DFT results

[DFT-HSE06] V16SiC4 (space group C2/m, no. 12), Vac_V (q = 0) defect (site 2 of 6), 42-atom host supercell: density of states within about 0.4 eV of the Fermi level = 0.504 states/eV per atom
[DFT-HSE06] (001)-oriented InAg2Au3 surface (space group P2/m, no. 10), 6.4 Å slab: calculated band gap = 0.00 eV
[DFT-PBEsol] NiIr2 (space group Pnma, no. 62), V_Ni (q = 0) defect, 24-atom host supercell: density of states within about 0.4 eV of the Fermi level = 1.342 states/eV per atom
[DFT-PBEsol] ZnTiO3 (space group Cmc21): elastic Debye temperature = 538.0 K
[DFT-r2SCAN] SnSrNa2I6 (space group R3, no. 146): lattice constant a = 8.074 Å, lattice constant c = 22.07 Å
[DFT-PBEsol] CdPb5S6 (space group P-3m1, no. 164), Pb_S (q = 0) defect (site 2 of 3), 36-atom host supercell (remark: doubtful: the moment doesn't fit the electron count, so bands are partly filled on this k-mesh): net spin moment of the cell = 0.753 μB, largest spin moment on one atom = 0.148 μB
[PET-OMat-S (machine-learned potential)] stannite-type HgCu2GeS4, Se_Cu defect, sublattice concentration 1/8: substitution energy = 2.17 eV
[DFT-PBEsol] SnMnNa2Se4 (space group I-4, no. 82): largest spin moment on one atom = 4.113 μB
[vdW-DF-C09] AgLiTl2I2Cl2 (space group Pmm2, no. 25): volume = 30.3 Å³ per atom
[DFT-r2SCAN] Ge2Si7C3 (space group Cm, no. 8): lattice constant a = 13.21 Å, lattice constant b = 3.447 Å, lattice constant c = 8.238 Å, density = 3.469 g/cm³, mean distance to the nearest neighbour = 2.033 Å, β of the conventional cell = 105.2 °
[DFT-PBEsol] In8P6AsSb (space group Pm, no. 6), V_P (q = 0) defect (site 4 of 6), 32-site supercell, all Δμ = 0 relative to the elemental phases: formation energy = 2.42 eV
[DFT-r2SCAN] RhK4O5 (space group I4, no. 79), Pd_Rh defect, sublattice concentration 1/4 (remark: doubtful: two programs disagree under PBEsol): net spin moment of the cell = 11 μB
[r²SCAN+D3(BJ)] Ga8Te3Se4S (space group Pm): calculated widest gap near the Fermi level = 1.046 eV, calculated gap between filled and empty levels = 1.046 eV
[DFT-r2SCAN] Pb2Tl2Se3 (space group C2/m, no. 12): mean electron effective mass = 0.19 electron masses
[DFT-r2SCAN] AuMgBa, (101)-oriented film, ~12 Å thick, indexed on the ordered crystal's axes, outermost Au replaced by Si: calculated band gap = 0.00 eV
[DFT (LDA)] (11-20)-oriented TlRuF6 surface (space group R-3m, no. 166), 3.8 Å slab (remark: doubtful: it includes the strain energy of another functional's geometry): surface energy = 0.23 J/m²